| Crystal | System | Theory | Remark | E_B(C 1s) − E_B(C 1s of C bonded to 4 H in gas-phase CH4) [eV] |
|---|---|---|---|---|
| α-cristobalite SiO2 (101) with silanol number α_OH = 4.9 nm⁻² (single silanols) | C atom (in C8H17N2Ni; bonded to H, N and 2 C; C-N 1.46 Å, C-C 1.52 to 1.53 Å) of the adsorbed product of the step O-H* + Ni(iPr-amd)2 → O-Ni(iPr-amd)* + HiPr-amd (iPr-amd = N,N'-diisopropylacetamidinato), coverage 0.61 per nm² | PBEsol ΔSCF on r²SCAN+rVV10 geometries | not checked against measurements; the product may have lower forms | 1.02 |